Simulation summary

B3LYP-D4/C-PCM with 12 explicit outer waters gives aqueous [Ga(C2H6O7P2)(OH)(H2O)3] (octahedral, singlet, ligand bound by 2 phosphoryl O, protonated at alcohol O and phosphoryl O ×2; ligand, in any protonation state: 1-hydroxyethane-1,1-diphosphonate) a mean bond length from Ga to the ligand's phosphoryl O of 1.984 Å, a mean bond length from Ga to hydroxide of 1.938 Å, a mean bond length from Ga to water of 2.034 Å, a number of hydrogen bonds donated to the outer waters of 6 and a number of hydrogen bonds accepted from the outer waters of 7.